crystal & space group & system & functional & remark & result & experiment \\
\hline
ordered Nb0.5Ta1.5C & C2/m & (001) biaxial strain, ε_∥ = +3%, ε_⊥ = 0 & r2SCAN & - & D(E) averaged from about 0.4 eV below to about 0.4 eV above E_F 0.281 states/eV per atom; strain energy 44.70 meV per atom; avg. in-plane stress (+ = tension) 16.10 GPa & - \\
FeSi5 & I4/mcm & biaxially strained by -1% in the (001) plane & MS-PBEl & - & D(E) averaged from about 0.4 eV below to about 0.4 eV above E_F 0.469 states/eV per atom; strain energy 2.737 meV per atom; avg. in-plane stress (+ = tension) -3.458 GPa & - \\
IrPtNi4Al6 & I4mm & - & PBEsol & - & E_form -0.75 eV per atom & - \\
C6H16Ga2Cl4N2 & P-1 & - & sX-LDA & - & calculated smallest valence-to-conduction band gap at the same k-point 5.936 eV & - \\
CaLa2HfO6 & R-3 & - & vdW-DF-cx & - & V/N 14.5 A^3/atom & - \\
Pd4AgAuSn2 & P4/nmm & - & PBEsol & - & extinction coefficient at 589 nm 2.359; extinction coefficient at 193 nm 1.828 & - \\
NbMo2Pt2Ga6 & Cm & - & PET-OMat-S (machine-learned potential) & - & min. optical phonon freq. at Γ (imag. as negative) 45.88 cm-1 & - \\
Sr2LiAuIn4 & Amm2 & - & r2SCAN & - & V/N 26.0 A^3/atom & - \\
Zr8SiC3 & R-3m & same cell size and shape as Ti8SiC3 & r2SCAN & - & R at 589 nm 51.72 %; real part of the complex refractive index at 589 nm 2.904; extinction coefficient at 589 nm 2.969; real part of the complex refractive index at 193 nm 1.875; extinction coefficient at 193 nm 2.273 & - \\
W2S & C2/m & - & r2SCAN & - & d_avg (S site to first-shell neighbours) 2.499 Å & - \\
Ge2SiN4 & Fd-3m & -0.75% biaxial strain in the (001) plane & LDA & - & calculated band gap E_g 1.72 eV & - \\
Sr2HgGe & Fm-3m & - & HSEsol & - & calculated band gap E_g 0.19 eV & - \\
Ti6Al2O & P-3m1 & - & PBEsol & - & E_form -0.90 eV per atom & - \\
InAlO3 & R3c & - & PBEsol+D3 & - & calculated band gap E_g 2.40 eV & - \\
Zr2Ni3 & Cmce & - & HSE06 & without LO-TO splitting & highest-frequency Γ mode without LO–TO splitting 349 cm-1 & - \\
V5CrMn6 & Immm & - & SCAN+rVV10 & doubtful: it includes the strain energy of another functional's geometry & E_form -0.15 eV per atom & - \\
Mn13Fe3 & Amm2 & - & PBEsol & doubtful & unit-cell parameter a 7.006 Å; b-axis length 6.870 Å; c-axis lattice parameter 7.008 Å; density 8.682 g/cm³; nearest-neighbor distance averaged over all atoms 2.435 Å; shortest Mn–neighbor distance in the first coordination shell 2.432 Å & - \\
Hf2Zr2C3O & R-3m & at 15 GPa & AM05 & - & D(E) averaged from about 0.2 eV below to about 0.2 eV above E_F 0.287 states/eV per atom & - \\
ordered Cu2Cd0.5Hg0.5I4 & Amm2 & - & HSE06 & - & V/N 34.3 A^3/atom & - \\
Y2Co4Si3P & P4mm & uniaxial strain ∥ [110]: +1% & PET-OMat-S (machine-learned potential) & - & V/N 14.5 A^3/atom & - \\
ordered Zr2Te2.5S0.5 & C2/m & biaxially strained by -3% in the (010) plane & PET-OMAD-S (machine-learned potential) & - & strain energy 17.98 meV per atom; avg. in-plane stress (+ = tension) -4.066 GPa & - \\
Hf3Nb2C4 & C2/m & - & r2SCAN & - & density 10.74 g/cm³; nearest-neighbor distance averaged over all atoms 2.214 Å; unit-cell parameter a 10.81 Å; b-axis length 3.250 Å; c-axis lattice parameter 7.939 Å; ∠(a, c) of the conventional cell 121.5 degrees & - \\
BeO & Fm-3m & - & PET-OMat-S (machine-learned potential) & - & Hill-averaged shear modulus G_H 109.2 GPa; modulus of elasticity (Hill average) 279.4 GPa; c11 247.5 GPa; c12 192.9 GPa; c44 248.1 GPa; ν (Hill average) 0.279 & BeO (P63mc): Young's modulus 400 GPa (ceramic, hot pressed); BeO (bromellite, P63mc): shear modulus 162 GPa (298 K); BeO (hexagonal, P63mc): Poisson's ratio 0.26 (ceramic, 99.5% pure) \\
YTaN2O & Pmc21 & external pressure of 5 GPa & MACE-MPA-0 (machine-learned potential) & doubtful: it relaxed to a cell whose proportions differ from the given one's by over 8% & V/N 12.6 A^3/atom & - \\